[TASK] S substituting for O near the interface of amorphous HfO2 on single-layer MoS2, site in the amorphous HfO2 film, 0.9 Å off interface 2, CN = 3 (Hf) (remark: one site in one model; a metastable level in HSE06; includes a wider rearrangement of the stack; not converged with the cell's size; the same calculation in HSE06 missed its lab check): trap level Et(+4/+3) measured from EV of the MoS2 monolayer = 1.59 eV